Task: estimate the BEEF-vdW on rescaled rev-vdW-DF2 geometries result for Sc in place of one Al atom in the top plane of the Al-terminated NiAl(100) surface (remark: the same calculation in rev-vdW-DF2 missed its lab check on pure metals).
Answer: seg. energy (ref. like site at depth 5.7 Å, negative favors this site) -1.34 eV